{"compound": "Cr23C6-type Fe23B6", "method": "r2SCAN meta-GGA", "modulus of rigidity [GPa]": 91, "modulus of elasticity [GPa]": 236}
{"compound": "Ba2LaReO6", "space_group": "Fm-3m", "method": "r2SCAN meta-GGA", "D_calc [g/cm^3]": 7.22, "signed distance to the hull of all other phases (positive above) [meV/atom]": 41, "cohesive energy of the solid [eV/atom]": 6.07, "DOS at the Fermi level [per eV per atom]": 0.42}
{"compound": "Cs3Ca2I2Br5", "space_group": "#139", "method": "diffusion Monte Carlo on cohesion (with LDA's fixed nodes)", "DMC cohesive energy [eV/atom]": 3.47}
{"compound": "barium digermanide", "space_group": "#62", "method": "HSEsol", "magnetic moment [μ_B/atom]": 0.00}
{"compound": "Ca3MgTe4", "space_group": "#166", "method": "r2SCAN meta-GGA", "modulus of rigidity [GPa]": 26, "modulus of elasticity [GPa]": 65}
{"compound": "AgIn3As2Te2", "space_group": "#115", "method": "r2SCAN+rVV10", "D_calc [g/cm^3]": 5.80, "signed distance to the hull of all other phases (positive above) [meV/atom]": 10, "cohesive energy of the solid [eV/atom]": 3.11}
{"compound": "Ruddlesden-Popper SrLa2Al2O7", "method": "HSE06 hybrid DFT", "calculated bandgap energy [eV]": 4.36}
{"compound": "IrSbTe", "space_group": "P213", "method": "HSE06 hybrid DFT", "calculated bandgap energy [eV]": 1.26}
{"compound": "Zr2ZnC", "space_group": "#194", "method": "r2SCAN, harmonic", "lowest Γ-point optical phonon frequency (r2SCAN, negative if imaginary) [cm-1]": 35, "highest optical phonon frequency at the Gamma point calculated with r2SCAN without LO/TO splitting [cm-1]": 547, "softest cell-doubling zone-boundary phonon in r2SCAN (imaginary frequencies given as negative) [cm-1]": 23, "frequency of the most unstable phonon mode from r2SCAN (negative, or 0 if all modes are stable) [cm-1]": -34, "maximum phonon wavenumber at the r2SCAN level [cm-1]": 584}
{"compound": "Ni5SiO4(BO3)2", "space_group": "Pnma", "method": "r2SCAN+U", "magnetic moment [μ_B/atom]": 0.00}
{"compound": "Sn4S5(110) slab", "space_group": "#87", "method": "r2SCAN meta-GGA", "vacuum work function [eV]": 4.88}
{"compound": "SrSiO3", "space_group": "C2/c", "method": "r2SCAN meta-GGA", "D_calc [g/cm^3]": 3.94, "cohesive energy of the solid [eV/atom]": 6.19, "expt.": "SrSiO3 (hexagonal SrSiO3): density 3.65 g/cm³ (single crystal)"}